DFT-r2SCAN gives the (10-11) surface of SrAs2O6 (space group P-31m) an ionization energy of 7.16 eV.
r2SCAN+rVV10 predicts that a (11-20)-oriented CdGa4P4S surface (space group R3m) has an ionization energy of 5.66 eV.